Crystal, Space group, System, Functional, Remark, Result
ytterbium manganese antimonide (YbMn2Sb2), "P-3m1, no. 164", -, HSE06, -, formation energy -0.68 eV per atom
RbMoSeO6, "P312, no. 149", uniaxial strain ε = +3% along [11-20], PBEsol, -, "N(E) within ~0.2 eV of EF 0.195 states/eV per atom; E_strain 4.079 meV atom⁻¹; σ (uniaxial, tension positive) 3.195 GPa"
Ti2HgI2Br2, "C2/m, no. 12", -, BEEF-vdW, doubtful: it relaxed to a cell whose proportions differ from the given one's by over 8%, hole effective mass (harmonic mean over directions) 2.221 m_0; GH 6.68 GPa; polycrystalline Young's modulus (Hill) 16.53 GPa; highest phonon frequency at q = 0 for the cell used in the calculation 278.9 cm-1; ν_VRH 0.236; longitudinal acoustic velocity (polycrystalline average) 1.997 km/s
MgCd3S2Se2, "Pm, no. 6", -, LDA, -, formation energy -0.76 eV per atom
KRbMg3GeP4, "P2, no. 3", uniaxial strain ε = -2.4% along [001], PBEsol, -, "E_strain 1.350 meV atom⁻¹; σ (uniaxial, tension positive) -0.756 GPa"
MnSbO2I, P21/m, -, HSE06, not the ground state, polycrystalline transverse sound velocity 1.763 km/s; Debye temperature (elastic) 209.4 K
Au3Rh, Pm-3m, -, PBEsol, -, formation energy 0.16 eV per atom
MgCdS2, P-4m2, -1.2% biaxial strain in the (001) plane, PBEsol, -, average volume per atom 23.4 Å³ per atom
W-Nb-Mo compound W4Nb3Mo, "Cm, no. 8", -, HISS+SOC, -, N(E) within ~0.2 eV of EF 0.405 states/eV per atom
cesium gallium selenide (CsGaSe2), "C2/c, no. 15", -, LDA, -, calculated energy gap 2.33 eV
Ti-Mn-Fe compound Ti3MnFe2, "P4/mmm, no. 123", under 8 GPa, MGGAC, -, magnetic moment per atom 0.08 Bohr magnetons per atom
Mg3AgGa2Al3, P-62m, -, rev-vdW-DF2, -, average volume per atom 18.5 Å³ per atom